Simulation summary

An O atom (bonded to 1 Si at 1.62 Å and 2 Y at 2.24 to 2.64 Å; 1.0 Å into the amorphous Y2O3 from the interface) in a stack of a-Y2O3/a-SiO2 stack was studied in PBEsol ΔSCF on HSE06 geometries (remark: atoms' shifts narrowly missed their lab check; one small model of the interface), where its core-level O 1s binding-energy shift (relative to the mean line inside the amorphous Y2O3) equals 0.92 eV, its initial-state part of the O 1s shift (relative to the mean line inside the amorphous Y2O3) equals 0.25 eV and its final-state (screening) part of the O 1s shift (relative to the mean line inside the amorphous Y2O3) equals 0.67 eV.
Within HSE06 ΔSCF on r2SCAN+rVV10 geometries, an O atom (in C3H9O3Si; bonded to O and Si; accepting an H bond from O) of the adsorbed product of the step O-SiMe3* + O3 → O-SiMe2(OOOMe)* (earlier: SiMe3(NMe2) binds at O-H and loses NMe2 as HNMe2) on low-cristobalite SiO2 (101) facet terminated by single silanols at 4.9/nm² (adsorption density 0.61 nm⁻²) (remark: not checked against measurements; the product may have lower forms; less sure, as electrons probably drifted into a level that the hole pulls down) is found to have a core-level O 1s binding-energy shift (relative to O bonded to O in gaseous O3) of -2.63 eV.
An O atom (bonded to C, and to Ga of the surface) of intact adsorbed HCOOH on InGaZnO4 (amorphous, 6.9 surface OH per nm²) (adsorption density 0.86 nm⁻²) was studied in r2SCAN ΔSCF on r2SCAN+rVV10 geometries (remark: not checked against measurements; one small patch, and a learned potential made the glass; the surface is metastable, as it has a lower form), where its core-level O 1s binding-energy shift (relative to O bonded to C in gaseous HCOOH) equals -1.54 eV, its initial-state part of the O 1s shift (relative to O bonded to C in gaseous HCOOH) equals 0.34 eV and its final-state (screening) part of the O 1s shift (relative to O bonded to C in gaseous HCOOH) equals -1.88 eV.
An O atom (neighbours Zn at 1.92 Å (which has 4 O), Zn at 1.99 Å (3 O), Zn at 1.99 Å (5 O), Zn at 2.04 Å (4 O); 2.59 Å from the defect) at interstitial H (charge -1; as H on metal; nearest metals Zn at 1.7 Å, Zn at 1.7 Å, Zn at 2.6 Å, Ga at 2.6 Å and Zn at 3.4 Å) in a-GaZnO (Ga:Zn = 1:2) was studied in LAK ΔSCF on r2SCAN geometries (remark: not checked against measurements; a learned potential made the glass; usually not the lowest form at this charge; without the cell's charged background, about 0.2 eV higher per unit of positive charge), where its core-level O 1s binding-energy shift (relative to its element's mean in the defect-free film) equals -0.74 eV.
Within RPBE ΔSCF on r2SCAN+rVV10 geometries, an O atom (bonded to H and C, and to Ni of the surface) of intact adsorbed acetic acid on bare NiSi(010), in the setting Pnma, whose b is the shortest axis (coverage 0.89 per nm²) (remark: not checked against measurements; the thin slab distorts; the surface is metastable, as it has a lower form; at best metastable, as a reacted form is lower) is found to have a core-level O 1s binding-energy shift (relative to O bonded to H and C in gaseous AcOH, after adding the adsorbate-free surface's work function) of -2.79 eV.
An O atom (neighbours Ga at 1.83 Å (which has 4 O), Zn at 1.95 Å (4 O), Zn at 2.04 Å (4 O), Zn at 2.10 Å (5 O)) in a-GaZnO (Ga:Zn = 1:5) (no defects, quench #2) was studied in HSE06 ΔSCF on r2SCAN geometries (remark: not checked against measurements; a learned potential made the glass), where its core-level O 1s binding-energy shift (relative to its element's mean in the defect-free film) equals 0.12 eV.
Within r2SCAN ΔSCF on HSE06 geometries, an O atom (bonded to 3 Al at 1.75 to 1.97 Å; 5.6 Å into the amorphous Al2O3 from the interface) in a stack of amorphous Al2O3 on amorphous InGa3Zn2O8 (remark: atoms' shifts narrowly missed their lab check; one small model of the interface; includes this model's interface dipole) is found to have a core-level O 1s binding-energy shift (relative to the mean line inside the amorphous InGa3Zn2O8) of 0.22 eV.
An O atom (bonded to 1 H at 0.98 Å, 1 Si at 1.67 Å and 1 Al at 1.95 Å; bonded to the added H; 1.0 Å into the amorphous Al2O3 from the interface) at an O vacancy with added H (charge +3; 1.9 Å into the amorphous Al2O3 from the interface) in a stack of a-Al2O3/a-SiO2 stack was studied in HSE06 ΔSCF (remark: atoms' shifts narrowly missed their lab check; one small model of the interface; includes a wider rearrangement of the stack; atoms move off their sites; the passivant doesn't stay bonded at the defect), where its core-level O 1s binding-energy shift (relative to the mean line inside the amorphous Al2O3 without the defect) equals 3.51 eV.
Within HSE06 ΔSCF, an O atom (bonded to 2 Si at 1.67 to 1.72 Å and 1 In at 2.28 Å; 4.9 Å from the defect's centre; 1.8 Å into the amorphous SiO2 from the interface) at an O vacancy (charge +2; 0.4 Å into the amorphous SiO2 from the interface) in a stack of amorphous SiO2 on amorphous InGaZnO4 (model 2) (remark: atoms' shifts narrowly missed their lab check; one small model of the interface; includes a wider rearrangement of the stack) is found to have a core-level O 1s binding-energy shift (relative to the same atom without the defect) of 1.52 eV.
Within PBEsol ΔSCF on r2SCAN+rVV10 geometries, an O atom (in CH3O3S; bonded to S) of reacted MeSO3H (split into CH3O3S (on Hf) and H (on O)) on hydroxylated monoclinic HfO2(-111), with 2.3 terminal OH and 2.3 bridging OH per nm² (coverage 0.76 per nm²) (remark: not checked against measurements; other products may be lower) is found to have a core-level O 1s binding-energy shift (relative to O bonded to S in gaseous MeSO3H) of -1.63 eV.
An O atom (bonded to 1 Al at 1.81 Å and 3 Ga at 2.02 to 2.12 Å; 1.3 Å into the β-Ga2O3 from the interface) in a stack of β-Ga2O3(-201) capped with amorphous Al2O3 was studied in HSE06 ΔSCF (remark: atoms' shifts narrowly missed their lab check; one small model of the interface; the glass has partly ordered), where its core-level O 1s binding-energy shift (relative to the mean line inside the β-Ga2O3) equals 0.13 eV.
Within HSE06 ΔSCF on r2SCAN geometries, Ge replacing Zr in monoclinic ZrO2 (charge 0, atom: O with 3 Zr at 2.06 to 2.12 Å, 2.9 Å from the defect) (remark: such values missed their lab check) is found to have a core-level O 1s binding-energy shift (relative to the same site in the perfect crystal) of -0.67 eV and a core-level O 1s binding-energy shift (relative to the mean over O's sites in the perfect crystal) of -0.42 eV.
An O atom (neighbours In at 2.06 Å (which has 6 O), In at 2.11 Å (6 O), In at 2.17 Å (5 O)) in non-crystalline In2O3 (no defects, quench #3) was studied in HSE06 ΔSCF on r2SCAN geometries (remark: not checked against measurements; a learned potential made the glass), where its core-level O 1s binding-energy shift (relative to its element's mean in the defect-free film) equals -0.49 eV.
Within LAK ΔSCF on r2SCAN geometries, an O atom (neighbours Zn at 1.87 Å (which has 4 O), In at 2.03 Å (5 O), In at 2.14 Å (6 O); 2.9 Å from the defect) at an O vacancy (charge +2; the missing O was bonded to 2 In and 1 Ga; nearest metals In at 2.2 Å, Ga at 2.5 Å, Zn at 3.2 Å, Zn at 3.3 Å and In at 3.3 Å) in a-In–Ga–Zn–O with cation ratio In:Ga:Zn = 5:1:6 (remark: not checked against measurements; a learned potential made the glass; includes a lasting rearrangement of the glass; without the cell's charged background, about 0.2 eV higher per unit of positive charge) is found to have a core-level O 1s binding-energy shift (relative to its element's mean in the defect-free film) of -0.06 eV.
Within r2SCAN ΔSCF, an O atom (neighbours Zn at 1.95 Å (which has 4 O), Zn at 2.03 Å (4 O), Zn at 2.07 Å (4 O), In at 2.14 Å (4 O); 2.54 Å from the defect) at an O vacancy holding one H (charge +1; as H on metal; the missing O was bonded to 1 In and 4 Zn; nearest metals Zn at 1.8 Å, Zn at 2.2 Å, In at 2.2 Å, Zn at 2.6 Å and Zn at 2.7 Å) in a-InZnO (In:Zn = 1:5) (remark: not checked against measurements; a learned potential made the glass; without the cell's charged background, about 0.2 eV higher per unit of positive charge) is found to have a core-level O 1s binding-energy shift (relative to its element's mean in the defect-free film) of 0.19 eV.
An O atom (bonded to 3 Ru of the surface; one of 2 alike) of reacted O2 (split into 2 × O (on Ru)) on Ru(0001), with a quarter layer of O in hcp hollows (2×2) (coverage 0.99 per nm²) was studied in PBEsol ΔSCF on r2SCAN+rVV10 geometries (remark: not checked against measurements; other products may be lower), where its core-level O 1s binding-energy shift (relative to O bonded to 2 H in gaseous H2O, after adding the adsorbate-free surface's work function) equals -4.35 eV.
An O atom (neighbours Ga at 1.84 Å (which has 4 O), Ga at 1.96 Å (5 O), Ga at 2.04 Å (4 O); 2.48 Å from the defect) at an O vacancy (charge 0; the missing O was bonded to 3 Ga; nearest metals Ga at 1.4 Å, Ga at 1.6 Å, Ga at 2.1 Å, Ga at 3.0 Å and Ga at 3.4 Å) in non-crystalline Ga2O3 was studied in r2SCAN ΔSCF (remark: not checked against measurements; a learned potential made the glass), where its core-level O 1s binding-energy shift (relative to its element's mean in the defect-free film) equals -0.10 eV.
Within LAK ΔSCF on r2SCAN geometries, an O atom (neighbours Ga at 1.87 Å (which has 4 O), Zn at 1.97 Å (4 O), Zn at 2.07 Å (5 O), In at 2.36 Å (6 O)) in a-In–Ga–Zn–O with cation ratio In:Ga:Zn = 2:2:1 (no defects, quench #7) (remark: not checked against measurements; a learned potential made the glass) is found to have a core-level O 1s binding-energy shift (relative to its element's mean in the defect-free film) of 0.26 eV.
Within r2SCAN ΔSCF, an O atom (neighbours Zn at 2.11 Å (which has 4 O), In at 2.12 Å (5 O), Zn at 2.20 Å (5 O), In at 2.32 Å (5 O); 2.54 Å from the defect) at an O vacancy (charge +2; the missing O was bonded to 3 In; nearest metals In at 2.3 Å, In at 2.6 Å, In at 2.6 Å, Zn at 2.9 Å and In at 2.9 Å) in a-In–Ga–Zn–O with cation ratio In:Ga:Zn = 5:1:3 (remark: not checked against measurements; a learned potential made the glass; without the cell's charged background, about 0.2 eV higher per unit of positive charge) is found to have a core-level O 1s binding-energy shift (relative to its element's mean in the defect-free film) of 0.02 eV.
Within r2SCAN ΔSCF on HSE06 geometries, an O atom (bonded to 2 Si at 1.63 to 1.65 Å with an angle of 135°; 2.7 Å from the defect's centre; 1.2 Å into the amorphous SiO2 from the interface) at a Si dangling bond (backed by three Si, a centre of the Pb family) with N in place of the Si (charge 0; 1.1 Å into the Si from the interface) in a stack of SiO2/Si(001) (model 3) (remark: atoms' shifts narrowly missed their lab check; one small model of the interface) is found to have a core-level O 1s binding-energy shift (relative to the mean line inside the amorphous SiO2 without the defect) of -0.62 eV.
Within r2SCAN ΔSCF, an O atom (bonded to 1 Nb at 2.04 Å and 3 Mo at 2.09 to 2.16 Å; bonded to the added Nb; 1.3 Å outside the electrode's outer plane) at Nb on Al's site (2.1 Å into the amorphous Al2O3 from the electrode's outer plane) in a stack of amorphous Al2O3 between Mo(110) electrodes with 6.2 more O per nm² (remark: atoms' shifts narrowly missed their lab check; one small model of the interface; the stack has a lower, rebuilt form) is found to have a core-level O 1s binding-energy shift (relative to the same atom without the defect) of 0.21 eV.
An O atom (bonded to 1 Si at 1.61 Å and 1 Ti at 1.88 Å with an angle of 140°; bonded to the added Ti; 0.2 Å into the amorphous SiO2 from the interface) at Ti on Hf's site (charge -1; spin moment 1 μB; at the interface) in a stack of a-HfO2/a-SiO2 stack was studied in r2SCAN ΔSCF on HSE06 geometries (remark: atoms' shifts narrowly missed their lab check; one small model of the interface; the mean of any spin-split line; includes a wider rearrangement of the stack), where its core-level O 1s binding-energy shift (relative to the same atom without the defect) equals -0.45 eV.
Within r2SCAN ΔSCF on r2SCAN+rVV10 geometries, an O atom (bonded to Mo, and to Al of the surface) of intact adsorbed MoO2Cl2 on clean (10-10) surface of AlN (adsorption density 1.08 nm⁻²) (remark: not checked against measurements; partly dissociated, with a bond stretched by over 18%; at best metastable, as a reacted form is lower; less sure, as electrons probably drifted into a level that the hole pulls down) is found to have a core-level O 1s binding-energy shift (relative to O bonded to Mo in gaseous MoO2Cl2) of -2.16 eV and a final-state (screening) part of the O 1s shift (relative to O bonded to Mo in gaseous MoO2Cl2) of -1.42 eV.
An O atom (bonded to 2 Zr at 2.02 to 2.12 Å and 1 Hf at 2.12 Å; 2.1 Å into the orthorhombic Hf0.5Zr0.5O2 from the interface) in a stack of o-phase Hf0.5Zr0.5O2(100) on an amorphous Al2O3 layer was studied in HSE06 ΔSCF (remark: atoms' shifts narrowly missed their lab check; one small model of the interface; the alloy is an ordered stand-in), where its core-level O 1s binding-energy shift (relative to the mean line inside the orthorhombic Hf0.5Zr0.5O2) equals -0.34 eV.
An O atom (bonded to 4 Hf at 2.08 to 2.49 Å; 3.6 Å from the defect's centre; 4.1 Å into the amorphous HfO2 from the electrode's outer plane) at interstitial N (2.1 Å into the amorphous HfO2 from the electrode's outer plane) in a stack of a-HfO2 and a-SiO2 between two TiN(001) electrodes (+1.7 O/nm²) was studied in r2SCAN ΔSCF (remark: atoms' shifts narrowly missed their lab check; one small model of the interface; includes a wider rearrangement of the stack), where its core-level O 1s binding-energy shift (relative to the same atom without the defect) equals -0.48 eV.
Within HSE06 ΔSCF on r2SCAN geometries, an O atom (of a hydroxyl; neighbours Ga at 1.98 Å (which has 5 O), In at 2.29 Å (5 O), In at 2.57 Å (4 O); H at 0.976 Å; 0.98 Å from the defect) at interstitial H (charge -1; as a hydroxyl; nearest metals Ga at 2.6 Å, Ga at 2.6 Å, In at 2.8 Å, Ga at 3.1 Å and Ga at 3.1 Å) in amorphous In-Ga oxide (In:Ga = 1:5) (remark: a learned potential made the glass; metals trap two of the electrons, and in HSE06 such forms are almost never as stable as charge +1; without the cell's charged background, about 0.2 eV higher per unit of positive charge) is found to have a core-level O 1s binding-energy shift (relative to its element's mean in the defect-free film) of 0.24 eV.
An O atom (neighbours Ga at 1.80 Å (which has 4 O), Ga at 1.90 Å (5 O), In at 2.04 Å (5 O); 3.96 Å from the defect) at interstitial H (charge -1; as H on metal; nearest metals Ga at 1.7 Å, In at 1.7 Å, Ga at 2.6 Å, In at 2.9 Å and In at 3.4 Å) in a-InGaO (In:Ga = 3:1) was studied in LAK ΔSCF on r2SCAN geometries (remark: not checked against measurements; a learned potential made the glass; usually not the lowest form at this charge; includes a lasting rearrangement of the glass; without the cell's charged background, about 0.2 eV higher per unit of positive charge), where its core-level O 1s binding-energy shift (relative to its element's mean in the defect-free film) equals 0.02 eV.
Within r2SCAN ΔSCF, an O atom (neighbours Ga at 1.83 Å (which has 4 O), Zn at 1.94 Å (4 O), In at 2.10 Å (5 O); 3.05 Å from the defect) at an O vacancy (charge +2; the missing O was bonded to 1 In, 2 Ga and 1 Zn; nearest metals Ga at 2.1 Å, Ga at 2.2 Å, In at 2.7 Å, Ga at 3.0 Å and Zn at 3.1 Å) in a-In–Ga–Zn–O with cation ratio In:Ga:Zn = 2:1:1 (remark: not checked against measurements; a learned potential made the glass; includes a lasting rearrangement of the glass; without the cell's charged background, about 0.2 eV higher per unit of positive charge) is found to have a core-level O 1s binding-energy shift (relative to its element's mean in the defect-free film) of 0.35 eV.
A N–O defect pair (N_S–O_S) in 2H-MoS2 (space group P63/mmc) (2H polytype, at the measured lattice, charge -1, atom: O with 3 Mo at 2.08 Å and 1 N at 2.39 Å, part of the defect) was studied in r2SCAN ΔSCF (remark: such values missed their lab check), where its core-level O 1s binding-energy shift (relative to O on S's site at charge 0) equals -0.69 eV, its initial-state part of the O 1s shift (relative to O on S's site at charge 0) equals -0.67 eV and its final-state (screening) part of the O 1s shift (relative to O on S's site at charge 0) equals -0.02 eV.
Interstitial O in wurtzite GaN (space group P63mc) (charge -2, atom: O with 3 Ga at 1.89 Å and 3 N at 2.36 to 2.37 Å, part of the defect) was studied in PBEsol ΔSCF on r2SCAN geometries (remark: such values missed their lab check), where its core-level O 1s binding-energy shift (relative to O on N's site at charge +1) equals -4.61 eV.
An O atom (bonded to 1 Si at 1.60 Å and 1 Ga at 1.82 Å with an angle of 142°; 1.5 Å into the amorphous SiO2 from the interface) in a stack of β-Ga2O3(-201) capped with amorphous SiO2 was studied in HSE06 ΔSCF (remark: atoms' shifts narrowly missed their lab check; one small model of the interface; includes this model's interface dipole), where its core-level O 1s binding-energy shift (relative to the mean line inside the β-Ga2O3) equals -0.04 eV.
Within PBEsol ΔSCF on r2SCAN geometries, O on N's site next to a vacancy of N in Si2N2O (space group Cmc21) (charge 0, atom: O with 2 Si at 1.64 to 1.66 Å, part of the defect) (remark: such values missed their lab check) is found to have a core-level O 1s binding-energy shift (relative to the perfect crystal) of 0.37 eV.